Compound & Symmetry & Case & Theory & Remark & CBM effective mass [m0] & measured \\
\hline
brannerite-type ZnV$_2$O$_6$ & - & (010) plane strained biaxially by +1.5% & GGA-PBEsol & doubtful & 1.59 & - \\
monoclinic TlNbO$_4$ & #13 & lattice fixed to that of InNbO$_4$ & GGA-PBEsol & - & 0.86 & - \\
rhombohedral GaS & #166 & biaxially strained by +2% in the (10-10) plane, cell otherwise fixed & vdW-DF & - & 0.21 & - \\
orthorhombic BrI & #63 & (001) plane strained biaxially by -2% & optPBE-vdW & doubtful: it relaxed to a cell whose proportions differ from the given one's by over 8% & 0.92 & - \\
triclinic Mo$_2$O$_2$ICl$_7$ & #1 & - & LDA & - & 1.36 & - \\
trigonal HfPtS$_3$Te & #156 & ε_[0001] = +4.5%, uniaxial & MN15-L & - & 0.68 & - \\
cubic Hf$_4$Rh$_4$Sb$_3$As & #215 & - & GGA-PBEsol & doubtful & 0.32 & - \\
15R-ZnS & - & ε_[0001] = -0.75%, uniaxial & GGA-PBEsol & - & 0.17 & unstrained ZnS (phase not stated): electron mass = 0.28 m_e (at Γ) \\
RbK4AuAs2 & R-3m & - & GGA-PBEsol & - & 0.21 & - \\
tetragonal Zr$_3$Pt$_4$As$_4$ & #121 & lattice fixed to that of Zr$_3$Pt$_4$Sb$_4$ & r²SCAN+D3(BJ) & - & 0.12 & - \\
K2O & P42/mnm & - & rev-vdW-DF2 & - & 0.35 & - \\
orthorhombic Sr$_4$SeTe$_3$ & #65 & ε_[100] = +2.4%, uniaxial & r²SCAN & doubtful & 0.37 & - \\
Na2SeS & P63mc & - & LMBJ & - & 0.60 & - \\
tetragonal LuZnSbO & #129 & - & r²SCAN & - & 1.17 & - \\
NaPuCO5 & P63/mmc & - & r²SCAN & doubtful & 4.87 & - \\
monoclinic CsTaAs$_2$O$_8$ & #12 & - & HSE06 & - & 1.05 & - \\
tetragonal BiNbO$_4$ & #141 & - & r²SCAN & - & 0.50 & - \\
Pb4H6Cl10Si4 & P-1 & - & LDA & - & 1.22 & - \\
monoclinic Pd$_2$TeSeO$_6$ & #8 & - & mBEEF & - & 0.94 & - \\
rhombohedral Ca$_2$BiSbO$_6$ & #148 & - & WC & - & 0.59 & - \\
orthorhombic SNF$_3$ & #62 & - & GLLB-SC & - & 1.03 & - \\
orthorhombic NaAu$_3$ZrSe$_2$S$_2$ & #35 & - & TASK & - & 0.17 & - \\
tetragonal Cu$_2$MnHfS$_4$ & #121 & (010) plane strained biaxially by +2% & GGA-PBEsol & - & 1.05 & - \\
cubic NaYCo$_4$O$_8$ & #216 & biaxially strained by -3% in the (001) plane, cell otherwise fixed & r²SCAN & doubtful & 1.02 & - \\
orthorhombic Lu$_2$Cu$_2$SrPbTe$_6$ & #38 & - & r²SCAN+rVV10 & - & 0.50 & - \\
Na4TeO5 & I4 & -0.5% biaxial strain in the (110) plane & GGA-PBEsol & - & 0.47 & - \\
In2GaAlSb4 & Amm2 & - & r²SCAN & doubtful: the gap is so narrow that the bands may be inverted & 0.02 & - \\
rhombohedral ScGaB$_2$O$_6$ & #148 & - & GGA-PBEsol & - & 1.64 & - \\
Al3GaO4 & C2 & -2% biaxial strain in the (001) plane & GGA-PBEsol & doubtful & 0.84 & - \\
tetragonal Mg$_2$NaAlTe$_4$ & #121 & - & r²SCAN & - & 0.21 & - \\
monoclinic AgNCO & #11 & at a pressure of 1.5 GPa & rev-vdW-DF2 & doubtful & 2.04 & - \\
monoclinic CaAs$_4$ & #14 & - & GGA-PBEsol & - & 0.47 & - \\